## W in Im-3m, adsorbed atomic N on the (110) surface, unreconstructed, with the step along [1-11], on the vicinal (5 4 -1) surface with terraces 11.6 Å wide, one N per 8.2 Å of step, with N at the step, bonded to 2 W of the step's edge
DFT-PBEsol results
height above the unrelaxed step edge: 1.02 Å
offset from the unrelaxed step edge towards the lower terrace: 0.58 Å
shortest N-W distance: 1.89 Å

## RuAl in Pm-3m, #221, adsorbed N* on the (110) facet, unreconstructed vicinal (5 4 -1) surface, steps along [1-11], terrace width 10.9 Å, one N per 10.3 Å of step length, N at a step site, bound to 1 step-edge Ru
DFT-PBEsol results
height above the unrelaxed step edge: 1.05 Å
offset from the unrelaxed step edge towards the lower terrace: 0.61 Å
shortest N-Ru distance: 1.75 Å

## Cu in Fm-3m, solute Bi on the (100) surface, unreconstructed, with the step along [011], on the vicinal (9 -1 1) surface with terraces 11.4 Å wide, one Bi per 7.6 Å of step, with Bi in place of a top-layer Cu atom at the step's foot
DFT-PBEsol results
remark: the guest largely left this site as it relaxed
height above the unrelaxed step edge: -0.31 Å
offset from the unrelaxed step edge towards the lower terrace: 2.04 Å
shortest Bi-Cu distance: 2.50 Å

## Ru in P63/mmc, #194, adsorbed S* on the (0001) facet, unreconstructed, B step (close-packed, triangular microfacet), vicinal (01-19), mean terrace width 10.5 Å, alternating A and B steps, 1 S per 8.1 Å of step, S in a step fcc hollow bonded to 1 terrace Ru and 2 step-edge Ru
DFT-PBEsol results
height above the unrelaxed step edge: 1.67 Å
offset from the unrelaxed step edge towards the lower terrace: -0.77 Å
shortest S-Ru distance: 2.31 Å